Computed values

DFT (r2SCAN) run on orthorhombic Na₃ClI₂ (Imm2) finished: energy of formation = -1.67 eV per atom